Simulation summary

Q: What does r2SCAN+rVV10 give for Ga2AlTe3 (C2/m)?
A: The mass per unit volume is 4.92 g/cm^3, the energy above the convex hull of competing phases is 0 meV/atom and the cohesive energy of the solid is 3.32 eV/atom.